the aqueous equilibrium [Cr(C2O4)(H2O)4]⁺ + C2O4²⁻ ⇌ [Cr(C2O4)2(H2O)2]⁻ + 2 H2O, ligand, in any protonation state: oxalate / r2SCAN-D4/SMD//B3LYP-D4 with no outer waters (remark: the same calculation in ωB97M-V/SMD missed its lab check; the method's mean absolute error on like measurements is 10.1 log units; a structure keeps a stray imaginary mode) / log10 of the binding constant at 25 °C 21.2
Cu(acac)2/(CH3)2NNH2 thermal ALD process for Cu on Cu(111), doses: 10 Pa for 2 s then 100 Pa for 10 s, with 5 s purges, acac: acetylacetonate / a mean-field microkinetic model on r2SCAN+rVV10//rev-vdW-DF2 (worse than guessing on published processes) (remark: this model missed its lab check; the precursor already loosens a ligand as it lands; the model has no sink for the precursor's carbon, so any that stays limits growth; saturation is unsure, as dense layers rebuild the surface; no growth of Cu; that may be false, as this functional puts deposition too far uphill) / net Cu growth per cycle (100 °C) 0.00 atoms/nm² / net Cu growth per cycle (200 °C) 0.00 atoms/nm²
4H-silicon carbide [P6$_3$mc, No. 186], Ir substitutional on Si, 4H polytype, charge -2, spin 3/2, on the hexagonal site of Si, about C3v symmetry, nucleus: Si with 4 C at 1.83 to 1.90 Å, 3.09 Å from the atom with the most spin, mean of 3 alike / r2SCAN on HSE06 geometries / net spin on the atom (in its Voronoi cell) 0.025 electrons
reaction Rh(C2H4)2(acac)* → Rh(C2H4)2* + acac* on Rh(211) precovered with 4.5 Si per nm², 1.78 nm² cell, acac: acetylacetonate / rev-vdW-DF2 (remark: this method missed its lab check on clean surfaces' barriers; it binds differently on the clean surface) / energy of the transition state less that on the clean surface, both relative to the gas -0.09 eV
the gas-phase insertion SiBr4 + SiHCl → SiHBrClSiBr3 / ωB97X-D3(BJ) / Si-Br distance (broken bond, in the product) 3.62 Å / Si-Br Mayer bond order (broken bond, in the product) 0.03 / Si-Si distance (new bond in the product) 2.31 Å / Si-Si Mayer bond order (new bond in the product) 0.90 / Si-Br distance (new bond in the product) 2.20 Å / Si-Br Mayer bond order (new bond in the product) 1.19
hexagonal palladium silicide [P$\bar{6}$2m, No. 189], Au interstitial defect / r2SCAN / Bader charge of Au -0.50 e / magnetic moment of Au 0 μB / relaxation volume 21.1 Å³ / shortest Au-Si distance 2.51 Å / shortest Au-Pd distance 2.63 Å
dissociation of adsorbed PtF$_4$ into adsorbed PtF$_3$ and F on Pt(111) / optB88-vdW//rev-vdW-DF2 (remark: this method puts whole depositions too far uphill) / reaction energy (each species adsorbed separately) 0.05 eV
gallium arsenide, pair made of an O substitutional on As and an As vacancy, net spin moment: 0 μB for charge +2, 1 μB for charge +1, metastable defect configuration for charge +2 / HSE06 + one-dimensional multiphonon theory (remark: one charge is never the lowest (negative U); one vibration describes it poorly; such values missed their lab check badly, and real capture can be far faster) / direct multiphonon capture cross-section at 300 K (hole capture at charge +1) 1.6e-15 cm² / direct multiphonon capture cross-section at 150 K (hole capture at charge +1) 1.1e-15 cm² / direct multiphonon capture cross-section at 450 K (hole capture at charge +1) 1.7e-15 cm² / direct multiphonon capture coefficient at 300 K (hole capture at charge +1) 2.4e-08 cm³/s / activation energy of the capture cross-section near 300 K (hole capture at charge +1) 0.01 eV
hydroxylated ($\bar{1}$11) surface of monoclinic HfO$_2$ with 2.3 terminal OH/nm² and 2.3 bridging OH/nm², band of the symmetric C-H stretch of CH3 bonded to C (mixed with the symmetric C-H stretch of CH2 bonded to two C; one mode per cell) at the reacting site after the step O-H* + Si(nPr)Cl3 → O-Si(nPr)Cl2* + HCl, 1.3 nm² per periodic cell / PBEsol (remark: the product may have lower forms) / mean length of the stretching bonds 1.104 Å
amorphous In-Ga-Zn oxide (In:Ga:Zn = 5:1:3), In atom (bonded to 6 O at 2.16 to 2.30 Å), defect-free, quenched sample 6 / r2SCAN (remark: such values missed their lab check, which had only other elements; a learned potential made the glass) / quadrupole coupling C_Q of ¹¹⁵In -147 MHz / field-gradient asymmetry η 0.34
silicon, pair made of a substitutional Au atom and a C interstitial defect, total spin moment of 1 μB in the 0 charge state and 0 μB in the -1 charge state / DD-r2SCAN (remark: the spin is unsure; the same atoms are lower as another defect; may be a broken-symmetry spin state) / transition level above valence band (0/-1) 0.56 eV / transition level below conduction band (0/-1) 0.59 eV
gaseous ZrCl4(thf), name: tetrachloro(tetrahydrofuran)zirconium / binary-encounter-Bethe (BEB) theory on G0W0 levels//ωB97X-D3(BJ) (remark: not checked against measurements) / total electron-impact ionization cross section at 12 eV 0.380 Å² / total electron-impact ionization cross section at 15 eV 4.10 Å² / total electron-impact ionization cross section at 20 eV 11.1 Å² / total electron-impact ionization cross section at 30 eV 20.8 Å² / total electron-impact ionization cross section at 50 eV 28.6 Å² / total electron-impact ionization cross section at 70 eV 30.1 Å²